Calculated properties

F4 K1 La1 (space group P4/mmm, #123) by HSE06 -> median energy of the optical transitions 15.66 eV